First-principles data

With DFT-PBEsol, we obtain for Li substituting for Fe (site 1 of 2) in FeSi2 (Cmce) (1 in 8) a net magnetic moment of the simulation cell (spin only) of 0.916 Bohr magnetons and a largest atomic spin magnetic moment of 0.182 Bohr magnetons.
Calculations on a Pb-on-Ga substitution (PbGa) in monoclinic Ga$_2$Si$_2$O$_7$ (P2$_1$/c) (1 in 8) with evGW@r2SCAN yield a theoretical widest gap in the density of states around E$_F$ of 2.788 eV and a theoretical highest occupied to lowest unoccupied eigenvalue gap of 2.699 eV.
Calculations on a (100)-oriented surface of tetragonal Y$_2$Ge$_3$N$_4$O$_3$ (P-42$_1$m) (3.9 Å film) with HSEsol yield a theoretical E$_g$ of 2.89 eV.
With r2SCAN+rVV10, we obtain for a (001)-oriented surface of orthorhombic TiMo (Pmmn) (8.9 Å film) an electron work function of 4.70 eV.
With DFT (r2SCAN), we obtain for a neutral Pd vacancy in Ca2Pd3Si (R-3m) (24-atom cell) an average displacement of first-nearest-neighbor atoms away from the defect site of -0.007 Å and a largest displacement magnitude among host-lattice atoms of 0.120 Å.
With DFT (r2SCAN), we obtain for tetragonal CsKCa$_2$Bi$_2$ (P4mm) a C$_{44}$ of 4.14 GPa, a VRH Poisson's ratio of 0.301, a longitudinal sound speed in the polycrystalline material of 2.558 km/s, a v$_t$ (polycrystal) of 1.365 km/s and a Debye temperature Θ$_D$ from the average sound velocity of 129.1 K.
Calculations on a Pd-on-Au substitution (PdAu) (next to 7 Ag, 3 Au and 2 Sn) in monoclinic Au$_5$Ag$_5$Sn$_2$ (C2/m) (1 in 15) with DFT (r2SCAN) (remark: doubtful) yield a substitution energy E$_{sub}$ of -0.39 eV.
With HSE03, we obtain for monoclinic AgCd$_2$GaSe$_4$ (Cm) a theoretical E$_g$ of 0.49 eV. Experimentally, AgCd2GaSe4 (phase not stated) has a band gap of 1.74 eV (77 K, approximate value).
With DFT (LDA), we obtain for a neutral missing Y atom (VY) (next to 1 Ga, 3 Se and 2 Te) in monoclinic Y$_4$GaTeSe$_2$ (P2/m) (32-atom cell) a density of states within about 0.4 eV of the Fermi energy of 0.392 states/eV per atom.
With DFT (LDA), we obtain for a Ta-on-Nb substitution (TaNb) (site 2 of 5) in tetragonal Nb$_{14}$MoIn (P4/mmm) (1 in 28) (remark: doubtful: it includes the strain energy of another functional's geometry) a substitution energy E$_{sub}$ of 0.03 eV.
Calculations on a (010)-oriented surface of orthorhombic MgVO$_3$ (Cmcm) (20.3 Å film) with DFT-PBEsol yield an ionisation energy of 4.45 eV.
With DFT (r2SCAN), we obtain for a Bi-on-Sn substitution (BiSn) in orthorhombic SnSi$_5$C$_6$ (Pmm2) (1 in 6) (remark: doubtful) a substitution energy E$_{sub}$ of 2.96 eV.
Calculations on monoclinic Pt$_3$AgCu$_8$ (C2/m) with hybrid DFT (HSE06) yield a density of states within about 0.4 eV of the Fermi energy of 0.241 states/eV per atom.
Calculations on the (11-20) surface of Al5P2AsSb2 (R3m) (6.1 Å film) with hybrid DFT (HSE06) yield an ionisation energy of 5.47 eV.
With DFT-PBEsol, we obtain for neutral Si on the In site (SiIn) in trigonal Ca$_3$CuIn$_3$Si$_2$ (P31m) (27-atom cell, from the pure elements) an energy of formation of 0.45 eV.
With DFT (r2SCAN), we obtain for a W-on-Ge substitution (WGe) in hexagonal Mn$_3$Ge (P6$_3$/mmc) (1 in 6) a substitution energy E$_{sub}$ of 2.00 eV.